Compound	Symmetry	System	Method	Remark	Result	lab value
Mo8Cr	I4/mmm	-	PET-OMat-S (machine-learned potential)	-	atomic volume 15.4 Å3/atom	-
In2SeS	P63mc	-	r²SCAN+D3(BJ)	-	effective mass of electrons 0.15 m0	-
Sc4ZrRh5	P4/mmm	Nb(Zr) defect, substitution level 1/4	PBEsol	-	D(E) averaged from about 0.4 eV below to about 0.4 eV above EF 0.599 states/eV per atom	-
melilite-type Be2Y2SiO7	-	(1 0 0) face, 3.6 Å thick	HSE06	-	average nearest-neighbor distance 1.649 Å; distance between the top and bottom atomic planes of the slab 2.327 Å; shortest interatomic distance 1.513 Å	-
Y3CuO	Cmcm	-	HSE06	-	D(E) averaged from about 0.4 eV below to about 0.4 eV above EF 0.625 states/eV per atom	-
Zr6CuTe2	P-62m	-	PET-OMat-S (machine-learned potential)	without LO-TO splitting	highest optical phonon frequency at Γ 222 1/cm	-
FePd3	I4/mmm	-	r²SCAN	-	unit-cell parameter a 3.882 Å; unit cell dimension c 7.648 Å; crystal density 10.81 g/cc; average nearest-neighbor distance 2.725 Å; shortest interatomic distance 2.725 Å	-
TaPdCu4	F-43m	neutral Pd(Ta) defect, 24-atom host supercell, chemical potentials taken from the elemental phases	MS0	doubtful: it includes the strain energy of another functional's geometry	formation energy 0.59 eV	-
V7Pt	I4/mmm	(100) surface, 10.5 Å film	r²SCAN+SOC	-	work function Φ 4.75 eV	-
CdTe	Pmmn	(100) surface, 11.5 Å film	HSEsol+SOC	-	ionization energy 5.75 eV	CdTe (F-43m): ionisation energy = 5.8 eV
FeCo3Ni3	R3m	-	r²SCAN	-	D(E) averaged from about 0.2 eV below to about 0.2 eV above EF 0.985 states/eV per atom; spin polarisation near the Fermi level -72.72 %; maximum local spin moment 2.874 μ_B	-
Sb4Se3	R-3m	neutral Se vacancy (6-fold site), 28-atom cell	r²SCAN+rVV10	-	calculated energy gap between occupied and unoccupied states 0.000 eV	-
Sr3PdP4	Immm	Ba(Sr) defect (8-fold site), substitution level 1/12	LDA	doubtful: it includes the strain energy of another functional's geometry	ΔE_sub 0.04 eV	-
Cs2SrSnGeSe4	Cm	-	PBEsol	-	effective mass of electrons 0.39 m0	-
orthorhombic ZnSnN2	Pna21	(010) surface, 10.1 Å film	HSE06	doubtful: it includes the strain energy of another functional's geometry	surface energy per unit area 1.60 J/m2	-
LaHfNO2	I212121	neutral N vacancy, 30-atom cell, from the pure elements	r²SCAN	doubtful	formation energy 4.68 eV	-